Calculated properties

monoclinic hafnium oxide (P2₁/c, monoclinic), indium incorporated on the hafnium sublattice adjacent to tantalum incorporated on the hafnium sublattice (InHf–TaHf), charge +1, spin 1/2, about C1 symmetry, nucleus: O with 2 Hf at 2.14 to 2.23 Å and 1 In at 2.20 Å, with the most spin | r2SCAN on HSE06 geometries | electric quadrupole interaction constant eQV_zz/h of O-17: -11.3 MHz | spin density integrated over the atom's Voronoi cell: 0.695 electrons